Formula; Symmetry; Method; Result
Ti₂Te; P6₃/mmc, hexagonal; PET-OMAD-S (machine-learned potential); frequency of the lowest Γ-point optical mode (negative values denote imaginary frequencies) 74.25 cm⁻¹
Hf₃S₄Se₂; P3m1, trigonal; rev-vdW-DF2; CBM effective mass 0.60 m0